Simulation summary

## gallium antimonide, under uniaxial strain of +3% in the [001] direction
PBEsol results
volume per atom: 28.9 Å^3/atom

## Al3 Eu2 Ga1 (R-3m), (0001) biaxial strain, ε = -0.75%
PBEsol results
volume per atom: 20.4 Å^3/atom

## Lu3PbS4 (Pm-3m)
SevenNet-0 (machine-learned potential) results
polycrystalline longitudinal elastic wave velocity v_l: 3.327 km/s
v_t (polycrystal): 1.385 km/s
Debye temperature from elastic constants: 167.7 K

## O6 Sc2 Sr1 Ti1 (R3)
MACE-MPA-0 (machine-learned potential) results
formation energy per atom: -3.40 eV atom⁻¹

## MgSnN2 (P3m1), on the lattice of MgGeN2
PBEsol results
remark: without LO-TO splitting
ω_max(Γ): 762 cm^-1

## Mo1 Se1 Te1 (P-3m1), (0001) biaxial strain, ε_∥ = +2.4%, ε_⊥ = 0
rev-vdW-DF2 results
theoretical E_g (direct): 1.046 eV

## S3 Se5 Sn4 (Cm), (100) biaxial strain, ε = -2%
PBE+D3(BJ) results
volume per atom: 24.0 Å^3/atom

## Pb5STe4 (I4/mmm)
PET-OMAD-S (machine-learned potential) results
volume per atom: 32.0 Å^3/atom

## Tl5Ga3 (C2/m)
PBEsol results
density of states at the Fermi level: 0.480 states/eV per atom

## C2 Cu1 Hg1 O6 (R-3)
MACE-MPA-0 (machine-learned potential) results
elastic stiffness constant C11: 77.94 GPa
elastic stiffness constant C12: 167.6 GPa
elastic stiffness constant C13: 63.23 GPa
elastic stiffness constant C33: 112.8 GPa
elastic stiffness constant C44: -6.67 GPa

## CsRbH2 (P4/mmm)
PET-OMAD-S (machine-learned potential) results
formation energy per atom: -0.18 eV atom⁻¹

## Al2 O6 Pb1 Zr1 (R32)
r²SCAN results
directional harmonic mean hole mass ⟨1/m_h*⟩⁻¹: 1.282 m₀